{"formula": "monoclinic In4 Sn5", "sg": "C2/m, no. 12", "case": "(010) surface plane, 9.6 Å thin film", "xc": "PBEsol", "surface energy [J/m2]": 0.47}
{"formula": "PtAgCu2", "sg": "P4/mmm", "case": "(110) surface, 5.9 Å film", "xc": "PET-OMat-S (machine-learned potential)", "surface energy [J/m2]": 1.45}
{"formula": "MgZn2Te3", "sg": "Cmc21", "case": "(110) surface, 12.8 Å film", "xc": "HISS", "remark": "doubtful: it includes the strain energy of another functional's geometry", "surface energy [J/m2]": 0.29}
{"formula": "hexagonal Fe3 Si1 W2", "sg": "P63/mmc, no. 194", "case": "(10-10) surface plane, 12.2 Å thin film", "xc": "r²SCAN", "remark": "doubtful", "surface energy [J/m2]": 3.20}
{"formula": "Mn2IrN", "sg": "P-6m2", "case": "(11-20) surface, 6.6 Å film", "xc": "MACE-MPA-0 (machine-learned potential)", "surface energy [J/m2]": 2.38}
{"formula": "tetragonal La1 O2 Te1 Y1", "sg": "I4mm, no. 107", "case": "(100) surface plane, 4.0 Å thin film", "xc": "r²SCAN", "surface energy [J/m2]": 0.77}
{"formula": "monoclinic Ni3 O6 Tl1", "sg": "C2/m, no. 12", "case": "(010) surface plane, 8.4 Å thin film", "xc": "HSE06", "remark": "doubtful: it includes the strain energy of another functional's geometry", "surface energy [J/m2]": 0.49}
{"formula": "D019 Ni3In", "case": "(0001) surface plane, 4.2 Å thin film", "xc": "HSE12s", "remark": "doubtful: it includes the strain energy of another functional's geometry", "surface energy [J/m2]": 0.60}